We ran HSE06 on NbMnTe4 [P2/m] (on the lattice of IrMnTe4) and found that its magnetic moment is 0.71 μB/atom.

We ran r²SCAN on NiCoRuW [Pmmm] (+3% biaxial strain parallel to (001), zero out-of-plane strain) and found that its magnetic moment is 0.35 μB/atom.

We ran PBEsol+SOC on Fe3Al [Fm-3m] and found that its magnetic moment is 1.52 μB/atom. As measured, it has a saturation moment per atom of 1.3 μB.

We ran r2SCAN+D3(BJ)-ATM on Cu2ZrY [Fm-3m] (remark: doubtful) and found that its magnetic moment is 0.21 μB/atom.